Computed values

formula	symmetry	case	functional	remark	result
cubic Y2O3	Ia-3	Si on Y's site next to interstitial H, in its lowest form at each charge	r2SCAN	not checked against measurements	lowest principal value of the force dipole tensor at defect charge q = +2, Fermi level at the top of the valence band (positive when it dilates the crystal) -11.4 eV; middle of the three eigenvalues of the elastic dipole P, charge state q = +2, Fermi level pinned at the VBM, P > 0 for expansion -8.8 eV; largest principal value of the elastic dipole tensor in charge state +2 with the Fermi level at the VBM (positive for lattice expansion) -5.4 eV
Langmuir–Hinshelwood reaction between Al(CH3CH(CH2)CH3)2* and ScI3* yielding Al(CH3CH(CH2)CH3)2I* and ScI2* on the Al/Sc-terminated Al3Sc(111) slab	-	-	rev-vdW-DF2	this method puts whole depositions too far uphill; an adsorbate has partly split	ΔE_rxn (species adsorbed separately) 0.84 eV
amorphous oxide with a metal composition of In:Ga:Zn = 2:1:2	-	Zn atom (neighbours O at 1.94, 2.04, 2.07, 2.11 and 2.24 Å; nearest metal Zn at 2.78 Å), defect-free, quenched sample 3	r2SCAN	not checked against measurements; a learned potential made the glass	Zn 1s binding energy shift in the initial-state approximation, relative to the Zn mean in the pristine film -0.14 eV
stepped Si(001)-(2×1) with rebonded SB steps, H-terminated except at the reaction site	-	reaction SiH3CH3(g) → SiH2CH3* + H* (dissociative adsorption) at two neighbouring rebonded atoms at a step's foot (bare Si and bare Si), 4.73 nm² cell	transition-state theory on rev-vdW-DF2//r2SCAN+rVV10	r2SCAN+rVV10 missed its lab check on barriers; the saddle may be that of another motion	log10 of the rate coefficient in s⁻¹ for crossing the barrier out of the adsorbed state at 1000 °C 11.9
NiAs-type niobium monosulfide	P63/mmc	-	PBEsol + Boltzmann transport with electron-phonon scattering	the same calculation in r2SCAN missed its lab check on Hall coefficients for a constant mean free path; the lattice has imaginary phonons at 295 K in one or more functionals; may not be converged	295 K ordinary Hall coeff. (low field, B along a, − for electrons, + for holes) -1.54 ×10⁻¹⁰ m³/C; initial slope dρ_H/dB of the ordinary Hall resistivity at 295 K for B ∥ c (negative if electron-like) -0.790 ×10⁻¹⁰ m³/C; direction-averaged ordinary low-field Hall coefficient RH at 295 K (negative for electrons) -1.29 ×10⁻¹⁰ m³/C; phonon-limited μH at 295 K (from directional averages) 3.8 cm²/(V s)
amorphous HfO2 with 6.7 OH per nm²	-	H2O adsorbed on a full inhibitor layer of acetylacetone (enol) (bound by Hacac + OH* → C5H7O2* + H2O; 3.3 per nm²), 1.19 nm² cell	transition-state theory on optB88-vdW//r2SCAN+rVV10	r2SCAN+rVV10 missed its lab check on layers' densities and losses; one patch of a glass that a learned potential made	Arrhenius desorption activation energy of the intact molecule at 250 °C 0.78 eV; 150 °C rate constant for desorption as the intact molecule, as log10(k/s⁻¹) 6.8; 250 °C rate constant for desorption as the intact molecule, as log10(k/s⁻¹) 8.6; 350 °C rate constant for desorption as the intact molecule, as log10(k/s⁻¹) 9.8; 450 °C rate constant for desorption as the intact molecule, as log10(k/s⁻¹) 10.6
copper	Fm-3m	cleavage along a (110) plane doped with Sn at Cu sites, 2.77 Sn per nm² or 1 per 4 primitive cells of the plane, neutral cell, cut between atomic planes 1.26 Å apart	r2SCAN+rVV10 on r2SCAN geometries	not checked against measurements	change in the work of rigid separation from the pure host value, per tin atom -1.39 eV; maximum traction under rigid separation (estimated at the r2SCAN peak-traction opening) 20.3 GPa; relative change in cohesive strength vs. the pure crystal (estimated at the r2SCAN peak-stress separation) -16.8 %
solid Al(C11H13N2O)(Me)2 (C11H13N2O has SMILES CC([O-])=CC(C)=NCc1ccccn1)	-	molecular crystal, space group Pnma, 4 formula units per primitive cell	rev-vdW-DF2	-	mean r(Al–O) 1.911 angstrom; mean r(Al–N) 2.068 angstrom; mean r(Al–C) 2.001 angstrom; shortest intermolecular C···H distance 2.60 angstrom; shortest H···H contact between neighboring molecules 2.10 angstrom; shortest intermolecular O···H distance 2.53 angstrom